Computed values

crystal, symmetry, theory, result
SrMgPaN3, P21/m, r2SCAN meta-GGA, minimum Mg–N interatomic distance 2.07 Å; minimum Pa–N interatomic distance 2.22 Å; minimum Sr–N interatomic distance 2.53 Å
C28H36N2O4S2, "P-1, triclinic", r²SCAN+rVV10, minimum C–H interatomic distance 1.08 Å; minimum C–O interatomic distance 1.21 Å; closest C–C contact distance 1.36 Å; minimum C–N interatomic distance 1.39 Å; minimum C–S interatomic distance 1.71 Å
La3Mg3Ni2, "C2/m, monoclinic", r2SCAN meta-GGA, minimum Mg–Ni interatomic distance 2.64 Å; minimum La–Ni interatomic distance 2.68 Å; minimum La–Mg interatomic distance 3.35 Å; closest Mg–Mg contact distance 3.45 Å
LaNi3As2, "C2/m, monoclinic", r2SCAN meta-GGA, minimum Ni–As interatomic distance 2.29 Å; minimum La–As interatomic distance 3.08 Å
CuVS3, Pnma, r2SCAN meta-GGA, minimum V–S interatomic distance 2.17 Å; minimum Cu–S interatomic distance 2.23 Å
Ca2GaSi2, C2/m, r2SCAN meta-GGA, closest Si–Si contact distance 2.30 Å; minimum Ga–Si interatomic distance 2.45 Å; minimum Ca–Si interatomic distance 2.98 Å
Ta3Rh2Ir, "P4/mmm, tetragonal", r2SCAN meta-GGA, minimum Ta–Rh interatomic distance 2.78 Å; minimum Ta–Ir interatomic distance 2.79 Å
CsSrBr2Cl, "P4/mbm, tetragonal", r²SCAN+rVV10, minimum Sr–Cl interatomic distance 2.84 Å; minimum Sr–Br interatomic distance 2.99 Å; minimum Cs–Br interatomic distance 3.66 Å
elpasolite Cs2LiCeCl6, -, r²SCAN+U, minimum Li–Cl interatomic distance 2.60 Å; minimum Ce–Cl interatomic distance 2.75 Å; minimum Cs–Cl interatomic distance 3.78 Å
Na2ZnU2(C2O4)6·4H2O, "P-1, triclinic", r²SCAN+U, minimum H–O interatomic distance 0.97 Å; minimum C–O interatomic distance 1.23 Å; minimum Zn–O interatomic distance 2.06 Å; minimum Na–O interatomic distance 2.32 Å; minimum U–O interatomic distance 2.38 Å
Ca2Ga3Al4Ge, P-4m2, r2SCAN meta-GGA, minimum Ga–Al interatomic distance 2.48 Å; minimum Al–Ge interatomic distance 2.58 Å; minimum Ca–Al interatomic distance 3.33 Å
K3AlBi2, Ibam, r²SCAN+rVV10, minimum Al–Bi interatomic distance 2.83 Å; minimum K–Bi interatomic distance 3.50 Å